Simulation summary

CsCl-type CdLa was studied in r2SCAN, where its largest atomic magnetic moment equals 0.21 μB, its magnetization equals 0.09 T, its absolute spin polarisation at the Fermi level equals 33 % and its energy of the lowest non-ferromagnetic order relative to the ferromagnetic state equals 14 meV per magnetic atom.